Computed values

- ErLuCl6 (Amm2): HSE06 (remark: 4f levels left out) calculated band gap 4.92 eV
- CdTe–ZnTe mixed crystal with 50% ZnTe and Li impurities at a density of 10^17.25 cm⁻³ (growth conditions: 1000 °C, anion share 1): r2SCAN log₁₀ of the hole density in cm⁻³ 19.30, acceptor level EA 0.0472 eV, decimal logarithm of the compensation charge density in cm⁻³ 15.61, chemical potential excess over saturation -1.16 eV
- Chevrel-phase Mo6LuSe8: r2SCAN ΔEf -0.80 eV per atom
- CsCaC3N3(210) (#225): r2SCAN+rVV10 (remark: perhaps lowered by a distortion) surface energy γ 0.27 J/m^2